Calculated properties

We ran DFT (LDA) on orthorhombic antipolar ZrO₂ (space group No. 61, Pbca) containing lanthanum on 3.12% and tantalum on 3.12% of its cation sites (stress-free, one quasi-random Zr30LaTaO64 cell) (remark: not checked against measurements) and found that its energy relative to the polar orthorhombic Pca2_1 phase is -14.4 meV per formula unit.
When the reaction Al(CH3)2Cl* → Al(CH3)2* + Cl* on Al-terminated θ-CuAl2(001) precovered with 2.2 acac per nm² (1.83 nm² cell, acac: acetylacetonate) is calculated with rev-vdW-DF2 (remark: this method missed its lab check on clean surfaces' barriers; the layer has a lower arrangement that the search missed; the saddle has no imaginary mode on a rigid slab; the surface itself rearranges; any barrier to entering the layer is left out), the TS energy vs. gas-phase reactant is -0.73 eV.